We ran PET-OMATPES, in a cluster expansion on structures that the potential relaxed and DFT didn't on PdGeTeO6 [P312] (pair: Ge Te) and found that its disordering temperature by a learned potential's cluster expansion is 2495 K, its temperature of full disorder by a learned potential's cluster expansion is 2681 K, its share of antisites at 1000 K by a learned potential's cluster expansion is 0.0 % and its ordering energy by a learned potential's cluster expansion is 62 meV per atom. Measurements on RbFeS2 (C2/c) find a density of 3.21 g/cm³ (X-ray density, X-ray diffraction). We ran r2SCAN on RbFeS2 [Immm, no. 71] and found that its density is 3.15 g/cm³, its energy above competing phases is 9 meV/atom and its cohesive energy is 3.88 eV/atom. When ordered Ge0.6Si0.4O2 [P-6, no. 174] is calculated with PBE, the energy of formation is -2.0 eV per atom. When boron selenide (B2Se3) [Pnma, no. 62] is calculated with r²SCAN+rVV10, the theoretical band gap is 2.1 eV. We ran r2SCAN on Li4NiFe3O8 [P2/m, no. 10] and found that its largest atomic moment is 3.85 μB and its magnetisation is 0.00 T. When NaMn2SbTe [I4_1md, no. 109] is calculated with r2SCAN, the largest atomic moment is 4.18 μB, the magnetisation is 0.00 T and the lead of parallel spins over the best other order is -344.2 meV per magnetic atom. We ran r2SCAN on Mn2PdPt [Pmmm] and found that its net moment is 0.0 μB per atom. When Ca2YNbO6 [P2_1/c, no. 14] is calculated with PBE, the volume is 13 Å³ per atom. When LiBaSb [P6_3/mmc, no. 194] is calculated with DD-RSH-CAM with spin-orbit coupling, the theoretical band gap is 1.1 eV. We ran r2SCAN on Sm2Pt2Cd [P4/mbm, no. 127] (remark: 4f levels left out) and found that its theoretical band gap is 0.0 eV. We ran r2SCAN on FeCoRhGe [F-43m, no. 216] and found that its largest atomic moment is 3.27 μB, its magnetisation is 1.29 T, its size of the spin polarisation at Fermi level is 44 % and its lead of parallel spins over the best other order is 147 meV per magnetic atom. When NaCuS2 [C2/m, no. 12] is calculated with HSE06, the volume is 21 Å³ per atom. We ran r²SCAN+U on Na5Tl3Fe2O10 [C2/m, no. 12] and found that its energy of formation is -1.5 eV per atom. When Zr3N4 (I-43d) is measured, the density is 7.15 g/cm³ (cubic (c-Zr3N4)). When c-zirconium(IV) nitride is calculated with PBE, the density is 7.02 g/cm³, the energy above competing phases is 51 meV/atom and the cohesive energy is 7.16 eV/atom. We ran r2SCAN on Pd3Pt2Sb2 [Ibam, no. 72] and found that its density is 13.16 g/cm³, its energy above competing phases is 27 meV/atom, its cohesive energy is 4.48 eV/atom and its states at Fermi level is 0.36 per eV per atom. When Ti8FeRh3 [P4/mmm, no. 123] is calculated with r2SCAN (remark: the magnetic order is undecided), the net moment is 0.0 μB per atom.